DFT results

Calculations on PdCu2Ag in P4/mmm, No. 123 with vdW-DF3-opt1 (remark: doubtful) yield an average vF of 7.975 10⁵ m/s.
Calculations on InSnSb2 in Cmmm (on the lattice of AuSnSb2) with r²SCAN (remark: doubtful) yield an average vF of 9.466 10⁵ m/s.
With AM05, we obtain for SrSbAs in P3m1, No. 156 (remark: doubtful) an average vF of 6.060 10⁵ m/s.
Calculations on YNiRh in P-6m2 with LDA yield an average vF of 1.721 10⁵ m/s.
Calculations on WPd2In in P4/mmm, No. 123 with PBEsol (remark: doubtful) yield an average vF of 4.631 10⁵ m/s.
With revTPSS, we obtain for AgCuAl2 in R3m, No. 160 (remark: doubtful) an average vF of 7.561 10⁵ m/s.
With LDA, we obtain for Zn2Al in P-3m1, No. 164 (remark: doubtful) an average vF of 12.36 10⁵ m/s.
Calculations on RuIrGa2 in Fm-3m, No. 225 with PBEsol (remark: doubtful) yield an average vF of 7.065 10⁵ m/s.
Calculations on AgCdSn in I4mm, No. 107 with HSE06 (remark: doubtful) yield an average vF of 10.84 10⁵ m/s.
With rVV10, we obtain for 1T-SiTe2 in P-3m1, No. 164 an average vF of 5.035 10⁵ m/s.
With PBEsol, we obtain for SrLa2Au in P4mm, No. 99 (remark: doubtful) an average vF of 2.442 10⁵ m/s.
Calculations on BaSrPdSi in R3m, No. 160 with r²SCAN (remark: doubtful) yield an average vF of 2.968 10⁵ m/s.
Calculations on Pd3Zn in Pmmm, No. 47 with rev-vdW-DF2 yield an average vF of 2.948 10⁵ m/s.
With HISS, we obtain for ordered W0.5Mo0.5Rh in Pmmm, No. 47 (remark: doubtful) an average vF of 8.212 10⁵ m/s.
Calculations on LaYAl2 in P4/mmm, No. 123 with LDA (remark: doubtful) yield an average vF of 4.256 10⁵ m/s.
With WC, we obtain for ordered Mg0.5Zn0.5Ag in P4/mmm, No. 123 (remark: doubtful) an average vF of 12.76 10⁵ m/s.